First-principles data

TiNbCu in P4/nmm, No. 129 | r2SCAN | absorption of a small sphere in water (400 to 700 nm): 13 μm²/μm³ | absorption of a small sphere in water (700 to 1350 nm): 3.8 μm²/μm³
La2Ni4GaP3 in P-4m2, No. 115 | r2SCAN | absorption of a small sphere in water (400 to 700 nm): 17 μm²/μm³ | absorption of a small sphere in water (700 to 1350 nm): 8.6 μm²/μm³
LaGaBi2 in P6/mmm, No. 191 | r2SCAN+rVV10 | absorption of a small sphere in water (400 to 700 nm): 15 μm²/μm³ | absorption of a small sphere in water (700 to 1350 nm): 5.1 μm²/μm³
Mg2Ir2Sn in Immm, No. 71 | r2SCAN | absorption of a small sphere in water (400 to 700 nm): 19 μm²/μm³ | absorption of a small sphere in water (700 to 1350 nm): 7.3 μm²/μm³
Zr3Cu4Ge6 in I4/mmm | r2SCAN | absorption of a small sphere in water (400 to 700 nm): 14 μm²/μm³ | absorption of a small sphere in water (700 to 1350 nm): 4.1 μm²/μm³
Ca5Pd6Sn6 in Im-3m, No. 229 | r2SCAN | absorption of a small sphere in water (400 to 700 nm): 19 μm²/μm³ | absorption of a small sphere in water (700 to 1350 nm): 8.0 μm²/μm³
Ba2Pt5Ag5 in Pmmm, No. 47 | r2SCAN | absorption of a small sphere in water (400 to 700 nm): 16 μm²/μm³ | absorption of a small sphere in water (700 to 1350 nm): 4.3 μm²/μm³
Ba2In6Sn in P-3m1, No. 164 | r2SCAN | absorption of a small sphere in water (400 to 700 nm): 14 μm²/μm³ | absorption of a small sphere in water (700 to 1350 nm): 3.7 μm²/μm³
Y2HfPd9 in P4/mmm, No. 123 | r2SCAN | absorption of a small sphere in water (400 to 700 nm): 7.5 μm²/μm³ | absorption of a small sphere in water (700 to 1350 nm): 3.6 μm²/μm³
V2WAl in P4/mmm, No. 123 | r2SCAN | absorption of a small sphere in water (400 to 700 nm): 11 μm²/μm³ | absorption of a small sphere in water (700 to 1350 nm): 2.9 μm²/μm³
La3NiIr2Sn3 in P-62m, No. 189 | r2SCAN | absorption of a small sphere in water (400 to 700 nm): 12 μm²/μm³ | absorption of a small sphere in water (700 to 1350 nm): 4.3 μm²/μm³
Ca3LaAl8 in R3m, No. 160 | r2SCAN | absorption of a small sphere in water (400 to 700 nm): 15 μm²/μm³ | absorption of a small sphere in water (700 to 1350 nm): 5.2 μm²/μm³
ScNi2B2 in C2/c, No. 15 | r2SCAN | absorption of a small sphere in water (400 to 700 nm): 17 μm²/μm³ | absorption of a small sphere in water (700 to 1350 nm): 6.3 μm²/μm³
Ho2Pt in Pnma | r2SCAN | absorption of a small sphere in water (400 to 700 nm): 21 μm²/μm³ | absorption of a small sphere in water (700 to 1350 nm): 7.5 μm²/μm³
Hf2Ni3Si4 in Cmce, No. 64 | r2SCAN | absorption of a small sphere in water (400 to 700 nm): 13 μm²/μm³ | absorption of a small sphere in water (700 to 1350 nm): 4.8 μm²/μm³
LaRh3B in Pm-3m | r2SCAN | absorption of a small sphere in water (400 to 700 nm): 12 μm²/μm³ | absorption of a small sphere in water (700 to 1350 nm): 3.8 μm²/μm³